Compound  Method  Shortest C-Rh distance (adsorbate C, surface Rh) [angstrom]  Shortest H-Rh distance (adsorbate H, surface Rh) [angstrom]  d(C–H) in the adsorbate [angstrom]  Length of the longest C-C bond within the adsorbed species [angstrom]
Rh(111) with adsorbed CH3C(CH)CH3  rev-vdW-DF2  2.00  1.87  1.18  1.51